Calculated properties

[PET-OMAD-S+D3(BJ) (machine-learned potential)] GaAl2B3N6 (Amm2), at 4 GPa: cell volume per atom = 10.0 Å³/atom
[PBEsol] Mn6RuPtN2 (P4/mmm), -1.5% biaxial strain in the (001) plane (remark: doubtful): cell volume per atom = 10.6 Å³/atom